cubic nickel disilicide (NiSi2) (space group Fm-3m, No. 225), Si 2p photoelectron line, reference: silicon, in space group 227 by DFT-r2SCAN => binding energy relative to the Fermi level 99.98 eV, shift in binding energy 1.19 eV, initial-state contribution to the binding energy shift 1.64 eV, screening contribution to the core-level shift -0.45 eV
trigonal Ti6O (space group P-31m, No. 162), O 1s photoelectron line, reference: IrO2, in space group 136 by DFT-r2SCAN => binding energy relative to the Fermi level 531.80 eV, shift in binding energy 1.80 eV, initial-state contribution to the binding energy shift 1.20 eV, screening contribution to the core-level shift 0.59 eV
rhombohedral Sb4Te3 (space group R-3m, No. 166), Sb 3d photoelectron line, reference: antimony, in space group 166 by DFT-r2SCAN => binding energy relative to the Fermi level 528.52 eV, shift in binding energy 0.32 eV, initial-state contribution to the binding energy shift 0.22 eV, screening contribution to the core-level shift 0.10 eV
tetragonal RhIn3 (space group P4_2/mnm, No. 136), Rh 3d5/2 photoelectron line by DFT-HSE06 => binding energy relative to the Fermi level 305.43 eV
tetragonal ZrAu2 (space group I4/mmm, No. 139), Au 4f photoelectron line, reference: gold, in space group 225 by DFT-r2SCAN => binding energy relative to the Fermi level 85.14 eV, shift in binding energy 1.14 eV, initial-state contribution to the binding energy shift 1.18 eV, screening contribution to the core-level shift -0.04 eV
orthorhombic Ca2InN (space group Cmcm, No. 63), In 3d5/2 photoelectron line by DFT-HSE06 => binding energy relative to the Fermi level 440.93 eV
cubic AlTa3N4 (space group Pm-3m, No. 221), N 1s photoelectron line, reference: TiN, in space group 225 by DFT-r2SCAN => binding energy relative to the Fermi level 398.47 eV, shift in binding energy 1.30 eV, initial-state contribution to the binding energy shift 1.27 eV, screening contribution to the core-level shift 0.04 eV
NbPt3 (space group Pmmn), Pt 4f core level, reference: platinum, in space group 225 by DFT-r2SCAN => binding energy relative to the Fermi level 71.69 eV, shift in binding energy 0.62 eV, initial-state contribution to the binding energy shift 0.21 eV, screening contribution to the core-level shift 0.41 eV
tetragonal TbOs2Si2 (space group I4/mmm, No. 139), Os 4f photoelectron line, reference: osmium, in space group 194 by DFT-r2SCAN => binding energy relative to the Fermi level 49.53 eV, shift in binding energy -1.17 eV, initial-state contribution to the binding energy shift -1.34 eV, screening contribution to the core-level shift 0.17 eV
cubic MnAl12 (space group Im-3, No. 204), Al 2p photoelectron line, reference: aluminium, in space group 225 by DFT-r2SCAN => binding energy relative to the Fermi level 72.38 eV, shift in binding energy -0.32 eV, initial-state contribution to the binding energy shift -0.34 eV, screening contribution to the core-level shift 0.03 eV
cubic triiron silicide (Fe3Si) (space group Fm-3m, No. 225), Fe 2p photoelectron line, reference: LaFePO, in space group 129 by DFT-r2SCAN => binding energy relative to the Fermi level 707.06 eV, shift in binding energy 0.26 eV, initial-state contribution to the binding energy shift 0.12 eV, screening contribution to the core-level shift 0.14 eV
tetragonal Sc11Ge10 (space group I4/mmm, No. 139), Ge 3d photoelectron line, reference: germanium, in space group 227 by DFT-r2SCAN => binding energy relative to the Fermi level 28.41 eV, shift in binding energy -0.95 eV, initial-state contribution to the binding energy shift -0.69 eV, screening contribution to the core-level shift -0.25 eV
tetragonal dichromium boride (Cr2B) (space group I4/mcm, No. 140), B 1s photoelectron line, reference: ZrB2, in space group 191 by DFT-r2SCAN => binding energy relative to the Fermi level 187.38 eV, shift in binding energy -0.52 eV, initial-state contribution to the binding energy shift -0.31 eV, screening contribution to the core-level shift -0.20 eV
orthorhombic Ti3B4 (space group Immm, No. 71), Ti 2p photoelectron line, reference: titanium, in space group 194 by DFT-r2SCAN => binding energy relative to the Fermi level 453.53 eV, shift in binding energy -0.27 eV, initial-state contribution to the binding energy shift -0.57 eV, screening contribution to the core-level shift 0.29 eV
Nb3Rh (space group Pm-3n), Rh 3d core level, reference: rhodium, in space group 225 by DFT-r2SCAN => binding energy relative to the Fermi level 307.55 eV, shift in binding energy 0.35 eV, initial-state contribution to the binding energy shift 0.16 eV, screening contribution to the core-level shift 0.19 eV
tetragonal LaIr2As2 (space group P4/nmm, No. 129), As 3d photoelectron line, reference: arsenic, in space group 166 by DFT-r2SCAN => binding energy relative to the Fermi level 41.30 eV, shift in binding energy -0.40 eV, initial-state contribution to the binding energy shift -0.24 eV, screening contribution to the core-level shift -0.16 eV
tetragonal Ti2ON (space group P4/mmm, No. 123), O 1s photoelectron line, reference: IrO2, in space group 136 by DFT-r2SCAN => binding energy relative to the Fermi level 532.30 eV, shift in binding energy 2.30 eV, initial-state contribution to the binding energy shift 1.84 eV, screening contribution to the core-level shift 0.46 eV
tetragonal Sc2RuIn (space group P4/mmm, No. 123), Sc 2p3/2 photoelectron line by DFT-HSE06 => binding energy relative to the Fermi level 398.53 eV
hexagonal aluminium diboride (AlB2) (space group P6/mmm, No. 191), Al 2p3/2 photoelectron line by DFT-HSE06 => binding energy relative to the Fermi level 74.22 eV